DFT results

formula, space group, system, functional, remark, substitution energy [eV]
ZrNiGeAs, P4/nmm, "Pt_Ni, 1 out of 8", r²SCAN+rVV10, -, 0.33
TaNbIn, I4mm, "Sn substituting for In, 1 in 9", hybrid DFT (HSE06), -, -0.62
Zn₂HfMg, Fm3̄m, "Cu_Mg, 1 out of 8", SevenNet-0 (machine-learned potential), -, 0.37
GaZn₂CuTe₄, I4̄2m, "As_Te, 1 out of 20", DFT-LDA, doubtful: it includes the strain energy of another functional's geometry, 0.55